Calculated properties

Task: estimate the DFT-r2SCAN result for Ta6MoPt (I4/mmm, No. 139).
Answer: ρλ product along the least favorable axis 19.7 ×10⁻¹⁶ Ω m²

Task: estimate the r²SCAN+rVV10 result for CsAlTe3 (P2_1/c, No. 14).
Answer: C44 8.0 GPa, C55 3.9 GPa, C66 9.5 GPa, C15 2.9 GPa, C25 0.3 GPa and C35 -2.3 GPa

Task: estimate the DFT-r2SCAN result for Zr2Nb (C2/m, No. 12).
Answer: R at λ = 450 nm 52 %, R at λ = 550 nm 53 %, R at λ = 633 nm 56 % and R at λ = 650 nm 58 %

Task: estimate the r²SCAN+rVV10 result for MgIn2SnAs4 (I-42m).
Answer: B/G ratio 2.18, longitudinal acoustic velocity 4.29 km s⁻¹, transverse sound velocity 2.29 km s⁻¹, mean sound velocity vm 2.56 km s⁻¹, Debye characteristic temperature 252 K and κL,min 0.54 W/(m·K)

Task: estimate the r²SCAN+U result for Cu4MnCl6F (F-43m).
Answer: ħω_p 0.68 eV, rms band velocity at the Fermi level 0.74 ×10⁵ m/s, ρλ 95.1 ×10⁻¹⁶ Ω m² and spin polarisation of the current 100 %

Task: estimate the r²SCAN+rVV10 result for C16H18 (C2/c).
Answer: dNN(C–H) 1.09 Å and dNN(C–C) 1.39 Å

Task: estimate the DFT-r2SCAN result for MoNi12Sn3 (P4/mmm, No. 123).
Answer: Mo 4d electron count per atom (filled states) 5.3, molybdenum 4d band centre (filled states only, Fermi level at zero) -3.81 eV, Ni 3d electron count per atom (filled states) 8.9, nickel 3d band centre (filled states only, Fermi level at zero) -2.15 eV, Sn 5s electron count per atom (filled states) 1.4 and tin 5s band centre (filled states only, Fermi level at zero) -8.85 eV

Task: estimate the DFT-r2SCAN result for Sr2Ni4GaGe3 (P-4m2).
Answer: C11 163 GPa, C12 44.5 GPa, C13 76.6 GPa, C33 122 GPa, C44 53.0 GPa and C66 27.0 GPa

Task: estimate the DFT-r2SCAN result for Y2ZnB2 (Cmmm, No. 65).
Answer: R at λ = 450 nm 42 %, R at λ = 550 nm 44 %, R at λ = 633 nm 40 % and R at λ = 650 nm 39 %

Q: What does r²SCAN shifted to the HSE06 gap give for Ag2H2F5 (C2/m, No. 12)?
A: The lowest photon energy with direct absorption coefficient α_dir ≥ 10 μm⁻¹ is 0.84 eV and the limiting efficiency of a 0.5-micrometre-thick solar cell based on the direct absorption spectrum is 15.3 %.

Q: What does DFT-r2SCAN give for Ni5Pt6As (Immm)?
A: The mean Bader charge on nickel atoms is 0.44 e, the mean Bader charge on platinum atoms is -0.42 e and the mean Bader charge on arsenic atoms is 0.36 e.

Q: What does r²SCAN+rVV10 give for Y8GaGe3Se4 (R-3m)?
A: The ⟨V_Bader⟩(Y) is 16.2 Å³, the ⟨V_Bader⟩(Ga) is 33.4 Å³, the ⟨V_Bader⟩(Ge) is 34.2 Å³ and the ⟨V_Bader⟩(Se) is 32.6 Å³.